Computed values

formula & space group & functional & V/N [Å3/atom] \\
\hline
AgScS2 & Fd-3m & r2SCAN+rVV10 & 19.1 \\
KNaGa2BiSb7 & Pmn21 & r2SCAN+rVV10 & 31.6 \\
Li2In3Ge3 & R-3m & DFT (r2SCAN) & 22.9 \\
HfTaMn3Co5Sb5 & Imm2 & DFT (r2SCAN) & 17.3 \\